Calculated properties

tetragonal ordered Sc₀.₈In₀.₂N (No. 87), element: N, hole: whole; r²SCAN, with a whole hole; first inflection of the N K edge with a whole hole: 397.7 eV; first peak of the N K edge with a whole hole: 398.8 eV; cross-section at the first peak of the N K edge with a whole hole: 1.390 Mb; tallest peak of the N K edge with a whole hole: 398.8 eV
hexagonal Al₂Mo₃N₆ (No. 193), element: N, hole: whole; r²SCAN, with a whole hole; first inflection of the N K edge with a whole hole: 397.9 eV; first peak of the N K edge with a whole hole: 398.6 eV; cross-section at the first peak of the N K edge with a whole hole: 1.949 Mb; tallest peak of the N K edge with a whole hole: 398.6 eV